Formula  Space group  Method  Result
Ti-Ta compound Ti$_5$Ta  Cm  DFT (r2SCAN)  Ti 3d orbital occupancy per atom 2.9; occupied Ti 3d band centre relative to E$_F$ -1.30 eV; Ta 5d orbital occupancy per atom 4.2; occupied Ta 5d band centre relative to E$_F$ -1.85 eV
niobium platinum sulfide (Nb$_2$PtS$_5$)  C2/m  DFT (r2SCAN)  Pt 5d orbital occupancy per atom 8.6; occupied Pt 5d band centre relative to E$_F$ -3.40 eV; Nb 4d orbital occupancy per atom 4.0; S 3p orbital occupancy per atom 4.4; occupied S 3p band centre relative to E$_F$ -3.62 eV
La-Pd-Al compound La$_6$Pd$_2$Al  Immm  DFT (r2SCAN)  La 5d orbital occupancy per atom 2.2; occupied La 5d band centre relative to E$_F$ -1.48 eV; La 4f orbital occupancy per atom 0.1; occupied La 4f band centre relative to E$_F$ -1.51 eV; Pd 4d orbital occupancy per atom 9.1; occupied Pd 4d band centre relative to E$_F$ -3.70 eV
barium copper phosphide (BaCu$_{10}$P$_4$)  C2/m  DFT (r2SCAN)  Ba 5p orbital occupancy per atom 6.0; occupied Ba 5p band centre relative to E$_F$ -13.39 eV; Cu 3d orbital occupancy per atom 9.7; occupied Cu 3d band centre relative to E$_F$ -3.27 eV; P 3p orbital occupancy per atom 4.4; occupied P 3p band centre relative to E$_F$ -4.19 eV
Cs2Hg3Sn2S8  P-1  r2SCAN+rVV10  Cs 5p orbital occupancy per atom 6.0; barycentre of the filled part of the Cs 5p band referenced to the valence band edge E$_v$ -7.33 eV; Hg 5d orbital occupancy per atom 9.9; barycentre of the filled part of the Hg 5d band referenced to the valence band edge E$_v$ -6.19 eV; Sn 5s orbital occupancy per atom 1.2; barycentre of the filled part of the Sn 5s band referenced to the valence band edge E$_v$ -8.05 eV
K3CeTa2O9  P-3m1  DFT (r2SCAN)  Ta 5d orbital occupancy per atom 2.3; occupied Ta 5d band centre relative to E$_F$ -3.33 eV; O 2p orbital occupancy per atom 4.9; occupied O 2p band centre relative to E$_F$ -1.89 eV
Y-Rh-Ga compound YRh$_2$Ga  R-3m  DFT (r2SCAN)  Ga 4p orbital occupancy per atom 2.1; occupied Ga 4p band centre relative to E$_F$ -3.33 eV
KBaAsO4  Pnma  DFT (r2SCAN)  As 4p orbital occupancy per atom 1.2; barycentre of the filled part of the As 4p band referenced to the valence band edge E$_v$ -3.79 eV; O 2p orbital occupancy per atom 5.1; barycentre of the filled part of the O 2p band referenced to the valence band edge E$_v$ -1.54 eV
Cr-Co-Al compound CrCoAl$_5$  P4/mmm  DFT (r2SCAN)  Cr 3d orbital occupancy per atom 5.2; occupied Cr 3d band centre relative to E$_F$ -2.12 eV; Co 3d orbital occupancy per atom 8.2; occupied Co 3d band centre relative to E$_F$ -1.95 eV; Al 3p orbital occupancy per atom 2.2; occupied Al 3p band centre relative to E$_F$ -3.99 eV
Ba6Bi2AsP  P21/c  r2SCAN+rVV10  Ba 5p orbital occupancy per atom 6.0; barycentre of the filled part of the Ba 5p band referenced to the valence band edge E$_v$ -13.23 eV; Bi 6s orbital occupancy per atom 1.8; barycentre of the filled part of the Bi 6s band referenced to the valence band edge E$_v$ -9.25 eV; Bi 6p orbital occupancy per atom 4.9; barycentre of the filled part of the Bi 6p band referenced to the valence band edge E$_v$ -0.71 eV
Ca$_2$Fe(BO$_3$)$_2$  P-1  r2SCAN+U  Fe 3d orbital occupancy per atom 6.2; barycentre of the filled part of the Fe 3d band referenced to the valence band edge E$_v$ -3.36 eV; B 2p orbital occupancy per atom 1.1; barycentre of the filled part of the B 2p band referenced to the valence band edge E$_v$ -6.12 eV; O 2p orbital occupancy per atom 5.1; barycentre of the filled part of the O 2p band referenced to the valence band edge E$_v$ -4.38 eV
manganese gallium chromium sulfide (MnGaCr$_4$S$_8$)  F-43m  DFT (r2SCAN)  Mn 3d orbital occupancy per atom 5.3; occupied Mn 3d band centre relative to E$_F$ -3.74 eV; Ga 4s orbital occupancy per atom 1.0; occupied Ga 4s band centre relative to E$_F$ -9.02 eV; Ga 4p orbital occupancy per atom 1.6; Cr 3d orbital occupancy per atom 4.7
zinc manganese gallium sulfide (ZnMnGa$_4$S$_8$)  C2  DFT (r2SCAN)  Ga 4p orbital occupancy per atom 1.7; S 3p orbital occupancy per atom 4.7; barycentre of the filled part of the S 3p band referenced to the valence band edge E$_v$ -2.53 eV
ScTiCu4GaAl  P4/mmm  DFT (r2SCAN)  Sc 3d orbital occupancy per atom 2.1; occupied Sc 3d band centre relative to E$_F$ -2.43 eV; Ti 3d orbital occupancy per atom 3.1; occupied Ti 3d band centre relative to E$_F$ -2.29 eV; Cu 3d orbital occupancy per atom 9.7; occupied Cu 3d band centre relative to E$_F$ -3.77 eV
ScMg2Ag  I4/mmm  DFT (r2SCAN)  Sc 3d orbital occupancy per atom 2.2; occupied Sc 3d band centre relative to E$_F$ -1.21 eV; Ag 4d orbital occupancy per atom 9.8; occupied Ag 4d band centre relative to E$_F$ -5.32 eV
manganese cobalt rhodium germanide (MnCoRhGe)  F-43m  DFT (r2SCAN)  Ge 4s orbital occupancy per atom 1.4; occupied Ge 4s band centre relative to E$_F$ -10.04 eV; Ge 4p orbital occupancy per atom 3.1; occupied Ge 4p band centre relative to E$_F$ -4.58 eV
yttrium gold germanide (Y$_2$AuGe$_2$)  P4/mbm  DFT (r2SCAN)  Y 4d orbital occupancy per atom 2.2; occupied Y 4d band centre relative to E$_F$ -2.42 eV; Au 5d orbital occupancy per atom 9.6; occupied Au 5d band centre relative to E$_F$ -4.81 eV; Ge 4s orbital occupancy per atom 1.4; occupied Ge 4s band centre relative to E$_F$ -8.88 eV
zirconium titanium germanide (ZrTi$_6$Ge$_4$)  R-3m  DFT (r2SCAN)  Zr 4d orbital occupancy per atom 3.1; occupied Zr 4d band centre relative to E$_F$ -1.94 eV; Ti 3d orbital occupancy per atom 2.9; occupied Ti 3d band centre relative to E$_F$ -1.54 eV; Ge 4s orbital occupancy per atom 1.4; occupied Ge 4s band centre relative to E$_F$ -9.01 eV
SrTi8S16  P-3m1  r2SCAN+rVV10  Ti 3d orbital occupancy per atom 2.6; S 3p orbital occupancy per atom 4.6; occupied S 3p band centre relative to E$_F$ -3.57 eV
Ba2Ag2ZnO2Se2  Cmce  DFT (r2SCAN)  Ag 4d orbital occupancy per atom 9.9; barycentre of the filled part of the Ag 4d band referenced to the valence band edge E$_v$ -3.62 eV; Ba 5p orbital occupancy per atom 5.9; barycentre of the filled part of the Ba 5p band referenced to the valence band edge E$_v$ -12.04 eV; Zn 3d orbital occupancy per atom 9.9; barycentre of the filled part of the Zn 3d band referenced to the valence band edge E$_v$ -6.20 eV
Ba2GaZrSe5  Cmc21  r2SCAN+rVV10  Ba 5p orbital occupancy per atom 6.0; occupied Ba 5p band centre relative to E$_F$ -14.13 eV; Ga 4s orbital occupancy per atom 1.2; occupied Ga 4s band centre relative to E$_F$ -8.07 eV; Ga 4p orbital occupancy per atom 1.7; Zr 4d orbital occupancy per atom 2.7
Zr-Mn-Al compound Zr$_3$Mn$_8$Al  P3m1  DFT (r2SCAN)  Zr 4d orbital occupancy per atom 3.3; occupied Zr 4d band centre relative to E$_F$ -1.81 eV; Mn 3d orbital occupancy per atom 5.7; occupied Mn 3d band centre relative to E$_F$ -2.79 eV; Al 3p orbital occupancy per atom 2.7; occupied Al 3p band centre relative to E$_F$ -2.91 eV
lanthanum platinum boride (La$_3$Pt$_{13}$B$_2$)  P6/mmm  DFT (r2SCAN)  B 2p orbital occupancy per atom 2.5; occupied B 2p band centre relative to E$_F$ -5.24 eV
vanadium iron gallium carbide (V$_4$FeGaC$_2$)  P-6m2  DFT (r2SCAN)  V 3d orbital occupancy per atom 3.9; occupied V 3d band centre relative to E$_F$ -2.54 eV; Fe 3d orbital occupancy per atom 6.6; occupied Fe 3d band centre relative to E$_F$ -2.74 eV; Ga 4s orbital occupancy per atom 1.1; occupied Ga 4s band centre relative to E$_F$ -6.59 eV
MgZrPd2Ga2  P-3m1  DFT (r2SCAN)  Zr 4d orbital occupancy per atom 3.1; occupied Zr 4d band centre relative to E$_F$ -2.26 eV; Pd 4d orbital occupancy per atom 9.3; occupied Pd 4d band centre relative to E$_F$ -3.54 eV; Ga 4s orbital occupancy per atom 1.3; occupied Ga 4s band centre relative to E$_F$ -6.74 eV
Y-Pt-Zn compound Y$_2$PtZn$_{16}$  R3m  DFT (r2SCAN)  Y 4d orbital occupancy per atom 2.9; occupied Y 4d band centre relative to E$_F$ -2.09 eV; Pt 5d orbital occupancy per atom 9.3; occupied Pt 5d band centre relative to E$_F$ -3.37 eV; Zn 3d orbital occupancy per atom 10; occupied Zn 3d band centre relative to E$_F$ -7.69 eV
C$_3$H$_7$NO$_2$  P2$_1$2$_1$2$_1$  r2SCAN+rVV10  C 2p orbital occupancy per atom 2.6; barycentre of the filled part of the C 2p band referenced to the valence band edge E$_v$ -4.96 eV; H 1s orbital occupancy per atom 0.6; barycentre of the filled part of the H 1s band referenced to the valence band edge E$_v$ -5.63 eV; O 2p orbital occupancy per atom 4.7; barycentre of the filled part of the O 2p band referenced to the valence band edge E$_v$ -2.31 eV
BiMgTeO$_6$  P-31c  DFT (r2SCAN)  Bi 6s orbital occupancy per atom 1.5; occupied Bi 6s band centre relative to E$_F$ -8.72 eV; Bi 6p orbital occupancy per atom 1.2; occupied Bi 6p band centre relative to E$_F$ -4.79 eV; Te 5s orbital occupancy per atom 0.7; occupied Te 5s band centre relative to E$_F$ -9.94 eV
Ni-Ir-Cu compound Ni$_3$Ir$_2$Cu  Fddd  DFT (r2SCAN)  Ni 3d orbital occupancy per atom 8.8; occupied Ni 3d band centre relative to E$_F$ -2.10 eV; Ir 5d orbital occupancy per atom 8.0; occupied Ir 5d band centre relative to E$_F$ -3.64 eV; Cu 3d orbital occupancy per atom 9.7; occupied Cu 3d band centre relative to E$_F$ -2.98 eV
cesium potassium cadmium antimonide (Cs$_2$K$_2$CdSb$_2$)  R-3m  r2SCAN+rVV10  Cs 5p orbital occupancy per atom 6.0; barycentre of the filled part of the Cs 5p band referenced to the valence band edge E$_v$ -9.43 eV; K 3p orbital occupancy per atom 6.0; barycentre of the filled part of the K 3p band referenced to the valence band edge E$_v$ -14.83 eV; Cd 4d orbital occupancy per atom 10; barycentre of the filled part of the Cd 4d band referenced to the valence band edge E$_v$ -8.66 eV
potassium barium osmium oxide (KBaOsO$_4$)  I4mm  DFT (r2SCAN)  O 2p orbital occupancy per atom 5.0; barycentre of the filled part of the O 2p band referenced to the valence band edge E$_v$ -3.49 eV
Ti-Mn-Ru compound Ti$_5$Mn$_4$Ru  P4/mmm  DFT (r2SCAN)  Ti 3d orbital occupancy per atom 2.9; occupied Ti 3d band centre relative to E$_F$ -1.86 eV; Mn 3d orbital occupancy per atom 5.9; occupied Mn 3d band centre relative to E$_F$ -1.91 eV; Ru 4d orbital occupancy per atom 7.4; occupied Ru 4d band centre relative to E$_F$ -2.80 eV